La2RhPdGe4 (space group No. 38), (110)-oriented surface, 6.2 Å film
functional: HSE
remark: doubtful: it includes the strain energy of another functional's geometry
surface energy: 1.1 J/m2

Pt3SnSeS7 (space group No. 8)
functional: rVV10
bulk modulus: 47 GPa

RhNiSi4 (space group No. 166), (11-20)-oriented surface, 3.9 Å film
functional: r²SCAN
density of states within about 0.2 eV of the Fermi level: 0.402 states/eV per atom

VP4 (space group No. 15), (001)-oriented surface, 8.1 Å film
functional: MS1
remark: doubtful: it includes the strain energy of another functional's geometry
surface energy: 1.0 J/m2

Au5Zn2 (space group C2/c)
functional: HSE
calculated band gap: 0.0 eV

In3AlP2As2 (space group No. 156), neutral P on the Al site, 32-atom cell, from the pure elements
functional: SCAN+rVV10
remark: doubtful: it includes the strain energy of another functional's geometry
formation energy: 2.9 eV

SnGe4SSe4 (space group No. 160), (11-20)-oriented surface, 5.9 Å film
functional: GGA-PBEsol
electron affinity: 4.2 eV

SrTlO2Br (space group P21/m), (010) surface, 6.5 Å film
functional: HSE03
remark: doubtful: it includes the strain energy of another functional's geometry
surface energy: 0.4 J/m2

Ta2Ti3Nb4 (space group No. 69)
functional: LDA (VWN)
density of states within about 0.4 eV of the Fermi level: 1.612 states/eV per atom

Y2PtSi (space group No. 38), neutral Si vacancy, 24-atom cell
functional: HSE
density of states within about 0.4 eV of the Fermi level: 0.401 states/eV per atom

Sn3Ge4C (space group P3m1), (11-20) surface, 4.0 Å film
functional: r²SCAN
surface energy: 0.6 J/m2

W3Mo5N4 (space group No. 25)
functional: r²SCAN
lattice constant a: 4.272 Å
lattice constant b: 4.288 Å
lattice constant c: 7.881 Å

Cu2HfAs2 (space group No. 164)
functional: r²SCAN+SOC
density of states within about 0.4 eV of the Fermi level: 0.170 states/eV per atom

BaCO3 (space group No. 40), Na-for-Ba substitution, 1 in 6
functional: GGA-PBEsol
net spin moment of the cell: 1 μB
largest spin moment on one atom: 0.067 μB

CeNiB4 (space group No. 139), neutral Ce vacancy (20-fold site), 24-atom cell
functional: GGA-PBEsol
density of states within about 0.4 eV of the Fermi level: 0.740 states/eV per atom

LaNiAl4Ge2 (space group No. 166)
functional: r²SCAN+rVV10
volume: 19 Å³/atom

Mg4In3 (space group No. 176)
functional: PET-OMat-S (machine-learned potential)
formation energy: -0.1 eV/atom

ZrTaAlC (space group P63mc), O substituting for C, 5.56% O
functional: r²SCAN-L
density of states within about 0.4 eV of the Fermi level: 0.339 states/eV per atom

MgHgO2 (space group R-3m)
functional: r²SCAN
shear modulus (Hill average): 29.67 GPa
Young's modulus (Hill average): 81.49 GPa
Poisson's ratio (Hill average): 0.373

Ga2PAs (space group No. 1), Sn-for-Ga substitution (site 3 of 4), under +2% of biaxial strain in the (010) plane ({110} on the underlying cubic axes), 1 in 16
functional: r²SCAN
remark: doubtful
substitution energy: 1.8 eV

NbRu5Si4 (space group No. 123)
functional: PET-OMAD-S (machine-learned potential)
lowest optical phonon at the zone centre (negative if imaginary): 53.04 cm⁻¹

BeZn2SSe2 (space group Imm2), (100) surface, 3.8 Å film
functional: GGA-PBEsol
surface energy: 0.4 J/m2

MnIn2SnO6 (space group No. 146), neutral Mn interstitial, 40-atom cell, from the pure elements
functional: GGA-PBEsol
formation energy: 3.5 eV

InGa3AsSb3 (space group No. 8), (010)-oriented surface, 8.3 Å film
functional: GGA-PBEsol
surface energy: 0.4 J/m2